Simulation summary

A Zn atom (bonded to 4 O; 3.98 Å from the defect) at interstitial H (charge -1; as H on metal; nearest metals Ga at 1.7 Å, Zn at 1.7 Å, Zn at 2.8 Å, Ga at 3.1 Å and Zn at 3.2 Å) in amorphous InGaZnO4 was studied in HSE06 on r2SCAN geometries (remark: such values missed their lab check; a learned potential made the glass; usually not the lowest form at this charge), where its ⁶⁷Zn NQCC (C_Q) equals -18.2 MHz.
Within scalar-relativistic MP2, an isolated F⁰–I⁰ atom pair (most stable electronic state found, E = 0 for the dissociated atoms) (remark: not checked against measurements) is found to have an interaction potential at an internuclear distance of 1.1 Å of 43.15 eV, an interaction potential at an internuclear distance of 1.2 Å of 23.87 eV, an interaction potential at an internuclear distance of 1.3 Å of 12.22 eV, an interaction potential at an internuclear distance of 1.4 Å of 5.244 eV, an interaction potential at an internuclear distance of 1.5 Å of 1.137 eV and an interaction potential at an internuclear distance of 1.6 Å of -1.208 eV.
Within GGA-PBEsol, Al substituting for Ni at the coincidence interface of NiAl(110) with Si-terminated 3C-SiC(111) (antisite coverage of 1 per 1.16 nm², lattice matching 10:14 (surface cells), θ = 10.9°, ε(SiC) = 1.4%, -0.6%) (remark: the same calculation in r2SCAN missed its lab check; an idealized interface, with no sites tried inside the SiC; a lower, rearranged form isn't counted; a lower, rearranged form on a fracture surface isn't counted) is found to have a negative of the Rice–Wang embrittling potency for an antisite atom on the NiAl fracture surface of -0.52 eV.
Sn on free-standing graphene with an N_4 divacancy (N substituting rim carbons) was studied in HSE06+rVV10 on r2SCAN+rVV10 geometries (remark: not checked against measurements; leaving the opening costs more), where its penetration barrier through the sheet from the landing site equals 3.17 eV.